formula	system	functional	remark	thermochemical threshold at 0 K [eV]
gas-phase ion-pair process e⁻ + In(OAc)2 → In(OAc)⁺ + OAc⁻ + e⁻	-	ωB97M-V//ωB97X-D3(BJ)	not checked against measurements	7.75
gas-phase dissociative ionization e⁻ + dmp → (CH3)2NCH2CHCH2 + H⁺ + 2 e⁻	parent molecule: 3-dimethylaminopropyl radical	ωB97M-V//ωB97X-D3(BJ)	not checked against measurements	14.85
gas-phase EI fragmentation Nb(O)H2 + e⁻ → [NbH2]⁺ (rearrangement ion) + O + 2e⁻	-	ωB97M-V//ωB97X-D3(BJ)	not checked against measurements; unsure, as CCSD(T) disagrees	14.67
the gas-phase dissociative ionization e⁻ + SiCl3(StBu) → SiCl3 + StBu⁺ (rearranged) + 2 e⁻	-	ωB97M-V//ωB97X-D3(BJ)	not checked against measurements	10.10
the gas-phase dissociative ionization e⁻ + LaCl3(NH3) → LaCl2(NH3) + Cl⁺ + 2 e⁻	-	B2GP-PLYP-D3(BJ)//ωB97X-D3(BJ)	not checked against measurements	18.47
W⁻ formation from gaseous W(PF3) by electron attachment with loss of neutral PF3	-	PBE0-D3(BJ)//ωB97X-D3(BJ)	not checked against measurements; includes a large, rough spin-orbit shift; a ground state's spin is unsure	0.25
dissociative electron ionisation of isolated RuCl(NH2) (products: RuCl, NH2⁺, 2 e⁻)	-	CCSD(T)//ωB97X-D3(BJ)	not checked against measurements	14.31
dissociative electron ionisation of an isolated TaClBr molecule giving neutral TaCl, Br⁺ and 2 outgoing electrons	-	r²SCAN-D4//ωB97X-D3(BJ)	not checked against measurements; includes a large, rough spin-orbit shift; a ground state's spin is unsure	16.61
electron-induced heterolytic cleavage GaCl(PH3) → Ga(PH3)⁺ + Cl⁻ in the gas phase	-	B2GP-PLYP-D3(BJ)//ωB97X-D3(BJ)	not checked against measurements	6.45
gas-phase dissociative electron attachment e⁻ + Ti(NMe2) → Ti + NMe2⁻	-	r²SCAN-D4//ωB97X-D3(BJ)	not checked against measurements; a ground state's spin is unsure	3.07
gas-phase dissociative electron attachment e⁻ + Rh(allyl)(CO)3 → Rh(CO)3 + allyl⁻	-	r²SCAN-D4//ωB97X-D3(BJ)	not checked against measurements	1.86
gas-phase dissociative electron attachment e⁻ + SnEtCl3 → SnCl3⁻ + C2H5	-	B2GP-PLYP-D3(BJ)//ωB97X-D3(BJ)	not checked against measurements	-1.37
gas-phase dissociative electron attachment e⁻ + ZnH(SMe) → ZnH⁻ + SMe	-	CCSD(T)//ωB97X-D3(BJ)	not checked against measurements	2.61
dissociative electron ionisation of an isolated WH4 molecule giving neutral WH3, H⁺ and 2 outgoing electrons	-	ωB97M-V//ωB97X-D3(BJ)	not checked against measurements	16.40
gas-phase dissociative ionization e⁻ + BH(OEt) → B(OEt)⁺ + H + 2 e⁻	-	CCSD(T)//ωB97X-D3(BJ)	not checked against measurements	11.12
gas-phase dissociative ionization e⁻ + GeMeCl → GeMe⁺ + Cl + 2 e⁻	-	r²SCAN-D4//ωB97X-D3(BJ)	not checked against measurements	11.31